DFT results

When a Ga substitutional on Fe (Ga_Fe) in Ni₃Fe intermetallic (P4/mmm) (under +2.4% of biaxial strain in the (001) plane, 25% Ga) is calculated with PBEsol, the density of states N(E) averaged over approximately E_F ± 0.4 eV is 0.855 states/eV per atom, the spin polarization ratio near the Fermi energy is -46.24 %, the net μ_spin per cell is 14.43 Bohr magnetons and the maximum atom-resolved spin moment is 2.797 Bohr magnetons.